According to r²SCAN+SOC, a tetragonal Sc₂RhPd(110) slab (P4/mmm) (9.0-Å-thick slab) has a work function φ of 3.9 eV.
At the DFT-PBEsol level, the (100) surface of Cd6SSe4Te (C2) (6.5 Å film) shows a surface energy of 0.4 J/m2.